First-principles data

At the DFT (PBEsol) level, Hf3Ni8Zn5 [Pm-3m] shows a shear modulus G of 44 GPa and a Young modulus of 121 GPa.
According to r2SCAN meta-GGA, KAlH$_{4}$ [Pnma, no. 62] has a shear modulus G of 8 GPa and a Young modulus of 19 GPa.
At the r²SCAN+rVV10 level, ZnGaTe$_{2}$I [Cm, no. 8] shows a shear modulus G of 16 GPa and a Young modulus of 40 GPa.
At the r2SCAN meta-GGA level, Lu$_{2}$CdS$_{4}$ [I-42d, no. 122] shows a shear modulus G of 35 GPa and a Young modulus of 86 GPa.